Simulation summary

Within PBEsol+DMFT, NbTaP$_2$ in Pc, #7 is found to have a calculated bandgap energy of 0.0 eV.

NbHfBa$_2$O$_6$ in Fm$\bar{3}$m, #225 was studied in HSE06, where its calculated bandgap energy equals 0.0 eV.

Within HSE06, Ag2AuVS4 in I-42m (remark: doubtful) is found to have a calculated bandgap energy of 0.4 eV.

The (100) surface of CaRh2Ge2 in I4/mmm (6.2 Å film) was studied in PBEsol, where its calculated bandgap energy equals 0.0 eV.